{"compound": "intermediate in the aqueous cleavage of the Si-O bond of Si(OH)3-OAs(OH)2 (a cluster model of arsenic-doped oxide) by F⁻ with NH4⁺", "system": "3 further explicit waters, etchant at 1 mol/L, its parts already together, associative path; at this point: adduct", "method": "B3LYP-D4/C-PCM", "Si–O(leaving group) distance [Å]": 1.758, "Si–F bond distance (new bond) [Å]": 1.735, "angle between the newly formed bond and the leaving-group bond [°]": 178}
{"compound": "O-vacancy defect near the interface between Al₂SiO₅ and GaN(0001)", "system": "5.0 Å into the amorphous Al2SiO5 from interface 1, the Ga face, (0001), of GaN against Al2SiO5, total charge 0, reaction: the O vacancy + H2 → 2 H on its cations", "method": "RPBE", "remark": "one path at one site in one model; may include a change elsewhere in the stack; not checked against measurements", "forward activation energy [eV]": 1.70, "reverse energy barrier [eV]": 2.19, "reaction energy, ΔE [eV]": -0.49}
{"compound": "β-Si₃N₄(0001) functionalized with 6.0 NH₂ and 6.0 NH per square nanometer", "system": "reaction N-SiH2Cl* + N → N-SiHCl* + NH (hydrogen abstraction by a radical; following N-H* + SiH2Cl2 → N-SiH2Cl* + HCl; the grafted Si is bonded to one NH of the surface), A_cell = 1.50 nm²", "method": "r2SCAN+rVV10", "saddle-point distance R(N···H) of the bond formed in the reaction [Å]": 1.31, "saddle-point distance R(Si···H) of the bond broken in the reaction [Å]": 1.74, "lower bound on the imaginary barrier frequency ω‡ [cm⁻¹]": 1269}
{"compound": "S substituting for Al at the coincidence interface of Al3Sc(111) with N-terminated wurtzite AlN(000-1)", "system": "one solute atom per 1.16 nm², matched at 4:13 surface cells, rotated by 13.9°, AlN strained by 3.2% and 3.2%", "method": "RPBE", "remark": "not checked against measurements; an idealized interface, with no sites tried inside the AlN; the solute relaxes over 1 Å off that site", "energy change on moving the solute from a substitutional site in bulk Al₃Sc to the most stable segregation site [eV]": -1.70}
{"compound": "Si–Br bond-breaking reaction of Si(SiH₃)₃–Br, a cluster model for Si following halogen-based etching, with HF₂⁻(aq)", "system": "2 extra explicit H2O, [etchant] = 1 M, associative pathway", "method": "ωB97M-V/C-PCM//B3LYP-D4", "remark": "this method missed its lab check; no saddle was found, so a constrained structure stands in for it", "Gibbs free energy change at 25 °C from the separated reactants to transition state 1 (Si-F bond-forming step) [kJ/mol]": 33.7, "Gibbs free energy of TS2 (Si–Br bond cleavage) relative to the separated reactants at 25 °C [kJ/mol]": -28.5}
{"compound": "amorphous indium gallium zinc oxide with an atomic ratio of In:Ga:Zn = 4:2:3", "system": "O atom (bonded to 2 In and 2 Zn; 2.87 Å from the defect) at an O vacancy with one H 3.5 Å away (charge -1; as H on metal; the missing O was bonded to 3 In and 1 Zn; the metals nearest to the vacant site are In at 1.9 Å, In at 2.2 Å, In at 2.2 Å, In at 2.4 Å and Zn at 2.9 Å)", "method": "r²SCAN", "remark": "such values missed their lab check; a learned potential made the glass; it may ionize in a larger cell; metals trap two of the electrons, and in HSE06 such forms are almost never as stable as charge +1; the sign means little, as η is near 1", "C_Q (e²qQ/h) of ¹⁷O [MHz]": -2.42, "electric-field-gradient (EFG) asymmetry η": 0.91}
{"compound": "α-cristobalite SiO2(101) with 4.9 single silanols per nm²", "system": "band of the antisymmetric N-C stretch of CH3 bonded to N (mixed with the rock of CH3 bonded to N; 3 modes per cell) at the reacting site before the step O-Mo(NMe2)3* → O-MoH(NMe2)2* + MeN=CH2 (earlier: Mo(NMe2)4 binds at O-H and loses NMe2 as HNMe2), 1.6 nm² cell", "method": "r2SCAN+rVV10", "mean length of the bonds involved in the stretch [Å]": 1.458, "axial component of the bond's Cartesian interatomic force constant [eV/Å²]": 18.4, "contribution of the assigned motion to the band [%]": 67}
{"compound": "dissociation of adsorbed OC(O)CHC(O)O into adsorbed OC(O)CHCO and O on Pt(111)", "method": "harmonic transition-state theory on optB88-vdW//rev-vdW-DF2", "remark": "the same calculation in rev-vdW-DF2 missed its lab check on barriers", "log₁₀ of the forward rate constant kf (s⁻¹) at 200 °C": 3.1, "log₁₀ of the forward rate constant kf (s⁻¹) at 300 °C": 4.9, "log₁₀ of the forward rate constant kf (s⁻¹) at 400 °C": 6.1, "base-10 logarithm of the per-site reverse rate constant in s⁻¹ at 300 °C and unit coverages": 4.3}
{"compound": "Al1 Ga1 Sb2", "space_group": "P4̄m2", "system": "Co_Al defect, ordered structure, atoms exchanged with the bulk elements", "method": "r2SCAN+rVV10 with HSE06 band edges", "remark": "not checked against measurements", "energy of defect formation with the Fermi level at the gap centre [eV]": 1.50, "most stable charge state with the Fermi level at midgap [e]": -1}
{"compound": "the reaction SiHI2* → SiI2* + H* on Si-terminated Mo3Si(110) precovered with 4.4 Cl per nm²", "system": "1.35 nm² cell", "method": "harmonic transition-state theory on RPBE//rev-vdW-DF2", "remark": "the layer rearranges into a higher form than its reference, and a lower one may exist", "log₁₀ of the forward rate constant kf (s⁻¹) at 200 °C": 11.0, "log₁₀ of the forward rate constant kf (s⁻¹) at 300 °C": 11.4, "log₁₀ of the forward rate constant kf (s⁻¹) at 400 °C": 11.7}
{"compound": "bare CoSi2(111), ending in a Si-Co-Si trilayer", "system": "ordered monolayer of the amine C4H11N (R-NH2 → RNH2*, R = butyl), 3.28 molecules per nm², 2 per cell", "method": "rev-vdW-DF2", "remark": "not checked against measurements; not every molecule is bonded to the surface", "energy change per molecule on reaction of the gas with the uncoated surface (negative if energy is released) [eV]": -1.15, "grafting energy per unit area from the vapour onto the ungrafted surface (negative = favourable) [eV/nm²]": -3.8}
{"compound": "reaction CoCp2* → Co(cyclo[CCHCHCHCH])(Cp)* + H* on Co/Si-terminated CoSi(100) precovered with 10.2 H per nm²", "system": "slab cell with a surface area of 1.56 nm²", "method": "harmonic transition-state theory on RPBE//rev-vdW-DF2", "remark": "includes a transfer of charge that depends on the cell, and is probably overstated; may be too fast, as any rise to the separated fragments isn't counted", "log₁₀ of the forward rate constant kf (s⁻¹) at 200 °C": 2.3, "log₁₀ of the forward rate constant kf (s⁻¹) at 300 °C": 4.0, "log₁₀ of the forward rate constant kf (s⁻¹) at 400 °C": 5.3}
{"compound": "a single Al adatom on Ru(0001) under 1.5% of biaxial compression", "method": "r2SCAN+rVV10", "remark": "this method missed its lab check on metal adatoms", "adsorption energy referenced to the isolated gas-phase atom (negative if bound) [eV]": -4.368}
{"compound": "glassy Ga₂O₃", "system": "O atom (of those within 4 Å) whose 1s level changes most at an O vacancy (charge 0)", "method": "r2SCAN ΔSCF", "remark": "not checked against measurements; a learned potential made the glass; some sites include a lasting rearrangement of the glass", "O 1s ⟨ΔEb⟩ over 33 sites (zero at the mean O binding energy of the film without defects) [eV]": 0.05, "O 1s core-level shift (CLS) from the mean O 1s BE of the defect-free film, minimum across 33 sites [eV]": -0.90, "highest O 1s core-level shift among 33 sites, relative to the mean O 1s binding energy of the defect-free film [eV]": 0.74, "O 1s XPS BE shift variability between sites (1 SD, n = 33) [eV]": 0.50, "O 1s BE shift vs. the defect-free film's O mean (average of the 28 sites with 3 Ga as bonded neighbors) [eV]": 0.07}
{"compound": "amorphous SnO2", "system": "reaction Sn-O + HCl → Sn-Cl + H-O of one molecule with one Sn-O bond, at one 1.97 Å bond picked for a low product, with the attacked Sn bonded to 5 O, and the leaving O to 2 Sn at an angle of 142° to the bond", "method": "r2SCAN+rVV10", "remark": "this method missed its lab check on reaction energies; a learned potential made the glass; other bonds change too; the search is unsure in glasses with a metal; the molecule falls apart with no barrier; the attacked bond doesn't fully break", "reaction free energy (25 °C, 1 bar of each gas) [eV]": 0.12, "reaction free energy (400 °C, 1 bar of each gas) [eV]": 0.77, "reaction free energy (900 °C, 1 bar of each gas) [eV]": 1.61}
{"compound": "(111)-oriented silicon with hydrogen surface termination outside the reaction site", "system": "band of the bend of SiH bonded to three Si (4 modes per cell) at the reacting site after the step SiHCl3(g) → SiHCl2* + Cl* (at two neighbouring top atoms (bare Si and bare Si)), 1.2 nm² per periodic cell", "method": "GGA-PBEsol", "remark": "the product may have lower forms", "intensity-weighted harmonic frequency ΣI_iω_i/ΣI_i [cm⁻¹]": 588}
{"compound": "non-crystalline Ga-Zn oxide of metal composition Ga:Zn = 5:1", "system": "Zn atom (bonded to 4 O; 3.20 Å from the defect) at an O vacancy holding two H (charge 0; as two H on metals; the missing O was bonded to 3 Ga; nearest metals Ga at 1.7 Å, Ga at 1.9 Å, Ga at 2.1 Å, Zn at 2.9 Å and Ga at 3.0 Å)", "method": "r²SCAN", "remark": "such values missed their lab check; a learned potential made the glass", "⁶⁷Zn quadrupole coupling constant (C_Q) [MHz]": -22.8, "electric-field-gradient (EFG) asymmetry η": 0.81}
{"compound": "otherwise H-passivated Ge(001)-2×1 surface", "system": "reaction SiHCl3(g) → SiHCl2* + Cl* (dissociative adsorption; SiHCl2 goes to the Ge atom and Cl to the Ga atom) at the two atoms of one dimer (bare Ge and bare Ga), in-plane supercell area 2.56 nm²", "method": "rev-vdW-DF2//r2SCAN+rVV10", "remark": "r2SCAN+rVV10 missed its lab check on barriers", "ΔE‡ (from the adsorbed state) [eV]": 0.56, "transition state energy with respect to the isolated reactants [eV]": 0.15, "barrier for the reverse reaction [eV]": 1.42, "ΔE‡_overall, largest rise from any state to a subsequent one [eV]": 0.56}
{"compound": "bixbyite Y₂O₃", "system": "F_O–V_O complex, charge 0, spin 1/2, about C1 symmetry, nucleus: Y with 5 O at 2.27 to 2.32 Å, 4.05 Å from the atom with the most spin", "method": "HSE", "remark": "hardly checked against measurements for such a metal; the orbital term is left out, and may be large; the isotropic part lacks core polarization", "A_iso(⁸⁹Y) [MHz]": -41.8, "⁸⁹Y dipolar hyperfine coupling constant T (A∥ = A_iso + 2T) [MHz]": -2.40}
{"compound": "reaction O₂* → 2 O* on Rh(111) precovered with 1.3 hfac per nm²", "system": "1.57 nm² cell, hfac: hexafluoroacetylacetonate", "method": "harmonic transition-state theory on RPBE//rev-vdW-DF2", "log₁₀ of the forward rate constant kf (s⁻¹) at 200 °C": 12.0, "log₁₀ of the forward rate constant kf (s⁻¹) at 300 °C": 12.2, "log₁₀ of the forward rate constant kf (s⁻¹) at 400 °C": 12.3, "base-10 logarithm of the per-site reverse rate constant in s⁻¹ at 300 °C and unit coverages": -8.7}
{"compound": "zinc blende GaAs", "space_group": "F4̄3m", "system": "B_Ga–V_Ga complex, charge -2, spin 1/2, about Cs symmetry, nucleus: As with 1 B at 2.13 Å and 2 Ga at 2.50 Å, with the most spin", "method": "DD-PBE0 on HSE06 geometries", "eQV_zz/h at the ⁷⁵As nucleus [MHz]": 50.5, "∫(ρ↑ − ρ↓) dV over the atom's Voronoi cell [electrons]": 0.467}
{"compound": "H interstitial near the SiO₂–Si(111) interface", "system": "z = 0.8 Å into a-SiO₂ (z = 0 at interface 2), nearest bonded atoms 1 O at q = +1 and 1 Si at q = -1", "method": "HSE", "remark": "one site in one model; shallow levels aren't counted", "stable defect charge at EF − EV = 0, with EV that of Si [e]": 1, "stable charge state with the Fermi level at the conduction band minimum of Si [e]": -1}
{"compound": "theta-Al₂O₃", "system": "Ga_Al–Si_Al complex, charge 0, spin 1/2, on the Al site with 4 O at a mean 1.77 Å and the Al site with 4 O at a mean 1.77 Å, about C1 symmetry, nucleus: O with 1 Si at 1.66 Å, 1 Al at 1.80 Å and 1 Ga at 1.95 Å, 1.66 Å from the atom with the most spin", "method": "DD-PBE0 on HSE06 geometries", "remark": "this charge is never the stable one", "a_iso(¹⁷O) [MHz]": -214, "anisotropic part b of the ¹⁷O hyperfine interaction (A∥ = a_iso + 2b) [MHz]": -20.8, "¹⁷O CQ [MHz]": 4.22, "∫(ρ↑ − ρ↓) dV over the atom's Voronoi cell [electrons]": 0.136}
{"compound": "Cu(P(CH3)3)(acac) adsorbed on Al-terminated θ-CuAl2(001) precovered with 5.5 CH3 per nm²", "system": "1.83 nm² cell, acac: acetylacetonate", "method": "rev-vdW-DF2", "remark": "the surface itself rearranges; the layer rearranges into a higher form than its reference, and a lower one may exist; it may split as it lands", "Cu–P bond length in the adsorbate [Å]": 2.26, "maximum C–P bond distance in the adsorbate [Å]": 1.84}